Simulation summary

Calculations on Ru_4/NH-TiN(111) (full NH layer on the next N sites) (lowest form found, unreacted with the surface) with r2SCAN+rVV10 (remark: this method missed its lab check; the intact adatom is only metastable; rests on an intact structure that is metastable against reacting with the surface; an idealized termination) yield a −E_form per atom of the adsorbed cluster, relative to isolated adatoms (positive = stable) of 0.62 eV. Calculations on a cluster of 2 silver atoms on the otherwise adsorbate-free (110) face of rutile TiO₂ (lowest form found, unreacted with the surface) with HSE06+D3(BJ)//r2SCAN+rVV10 (remark: the same calculation in r2SCAN+rVV10 missed its lab check; the program warned about an electronic state; depends on the slab's thickness) yield a −E_form per atom of the adsorbed cluster, relative to isolated adatoms (positive = stable) of 1.00 eV and an adatom detachment energy (one atom, final state an isolated adatom) of 2.01 eV. With HSE06+D3(BJ)//r2SCAN+rVV10, we obtain for an adsorbed zinc cluster of 6 atoms on clean GaN(101̄0) (lowest form found, unreacted with the surface) (remark: the same calculation in r2SCAN+rVV10 missed its lab check; a larger cell may hold a lower, longer shape) a −E_form per atom of the adsorbed cluster, relative to isolated adatoms (positive = stable) of 0.20 eV, an average binding energy per atom of the supported cluster, free-atom reference (positive = bound) of 1.30 eV and a dissociation energy into adsorbed 4-atom and 2-atom clusters of 0.81 eV. Calculations on Co2 adsorbed on NH₂-terminated α-cristobalite SiO₂(101) with 4.9 groups per nm² (lowest form found, unreacted with the surface) with r2SCAN+rVV10 (remark: this method missed its lab check; rests on an intact structure that is metastable against reacting with the surface; the surface is metastable, as it has a lower form) yield a −E_form per atom of the adsorbed cluster, relative to isolated adatoms (positive = stable) of 0.37 eV, an adatom detachment energy (one atom, final state an isolated adatom) of 0.74 eV and an average binding energy per atom of the supported cluster, free-atom reference (positive = bound) of 1.90 eV. With RPBE, we obtain for a 4-atom Pd cluster on bare ZrN(100) (lowest form found, unreacted with the surface) (remark: the same calculation in r2SCAN+rVV10 missed its lab check; the program warned about an electronic state; a cluster changed between flat and heaped in this method; the flat form isn't level) a −E_form per atom of the adsorbed cluster, relative to isolated adatoms (positive = stable) of 0.41 eV, an adatom detachment energy (one atom, final state an isolated adatom) of 0.70 eV, an average binding energy per atom of the supported cluster, free-atom reference (positive = bound) of 2.77 eV and a dissociation energy into adsorbed 2-atom and 2-atom clusters of 0.73 eV. With r2SCAN+rVV10, we obtain for a 6-atom Re cluster on bare TaC(100) (lowest form found, unreacted with the surface) (remark: this method missed its lab check) a −E_form per atom of the adsorbed cluster, relative to isolated adatoms (positive = stable) of 1.94 eV, an adatom detachment energy (one atom, final state an isolated adatom) of 1.94 eV, an energy per atom above the bulk-metal reference of 1.70 eV, an average binding energy per atom of the supported cluster, free-atom reference (positive = bound) of 6.26 eV, a dissociation energy into adsorbed 4-atom and 2-atom clusters of 2.20 eV and a dissociation energy into adsorbed 3-atom and 3-atom clusters of 3.52 eV. With r2SCAN+rVV10, we obtain for a 3-atom Re cluster on bare Si(100), with buckled dimers (p(2×2)) (lowest form found, including any reaction with the surface) (remark: this method missed its lab check; an atom lies within the surface; the lowest form lies wholly beneath the top layer; it reacts with the surface, and a lower structure may well be missing) a −E_form per atom of the adsorbed cluster, relative to isolated adatoms (positive = stable) of -0.92 eV, an energy per atom above the bulk-metal reference of 1.02 eV and an average binding energy per atom of the supported cluster, free-atom reference (positive = bound) of 6.94 eV. With rev-vdW-DF2, we obtain for Ru2 on F-terminated α-Al₂O₃(0001) (bridging F density 15.3 nm⁻²) (lowest form found, unreacted with the surface) (remark: the same calculation in r2SCAN+rVV10 missed its lab check) a −E_form per atom of the adsorbed cluster, relative to isolated adatoms (positive = stable) of 1.96 eV, an adatom detachment energy (one atom, final state an isolated adatom) of 3.93 eV, an energy per atom above the bulk-metal reference of 5.07 eV and an average binding energy per atom of the supported cluster, free-atom reference (positive = bound) of 2.09 eV. With rev-vdW-DF2, we obtain for a 2-atom iron nucleus on the surface of monolayer MoTe₂ (lowest form found, unreacted with the surface) (remark: the same calculation in r2SCAN+rVV10 missed its lab check; an atom lies within the surface; includes the cost of raising sunken adatoms to the surface; rests on an intact structure that is metastable against reacting with the surface) a −E_form per atom of the adsorbed cluster, relative to isolated adatoms (positive = stable) of -1.01 eV and an adatom detachment energy (one atom, final state an isolated adatom) of -2.03 eV. With RPBE, we obtain for a 4-atom Mn cluster on bare RuAl(110) (lowest form found, unreacted with the surface) (remark: the same calculation in r2SCAN+rVV10 missed its lab check; a larger cell may hold a lower, longer shape) a −E_form per atom of the adsorbed cluster, relative to isolated adatoms (positive = stable) of 0.07 eV, an adatom detachment energy (one atom, final state an isolated adatom) of 0.01 eV, an average binding energy per atom of the supported cluster, free-atom reference (positive = bound) of 3.03 eV and a dissociation energy into adsorbed 2-atom and 2-atom clusters of 0.02 eV. With DFT (PBEsol), we obtain for a 3-atom Fe cluster on bare Ge(100), with buckled dimers (p(2×2)) (lowest form found, including any reaction with the surface) (remark: the same calculation in r2SCAN+rVV10 missed its lab check; may include a change of the surface itself; an atom lies within the surface; the lowest form lies wholly beneath the top layer; it reacts with the surface, and a lower structure may well be missing) a −E_form per atom of the adsorbed cluster, relative to isolated adatoms (positive = stable) of -0.12 eV, an energy per atom above the bulk-metal reference of 0.51 eV and an average binding energy per atom of the supported cluster, free-atom reference (positive = bound) of 5.15 eV. Calculations on 4-atom rhenium cluster on the (111) surface of copper (lowest form found, unreacted with the surface) with RPBE (remark: the same calculation in r2SCAN+rVV10 missed its lab check) yield a −E_form per atom of the adsorbed cluster, relative to isolated adatoms (positive = stable) of 2.37 eV, an adatom detachment energy (one atom, final state an isolated adatom) of 3.71 eV, an energy per atom above the bulk-metal reference of 2.39 eV, an average binding energy per atom of the supported cluster, free-atom reference (positive = bound) of 4.65 eV and a dissociation energy into adsorbed 2-atom and 2-atom clusters of 4.05 eV.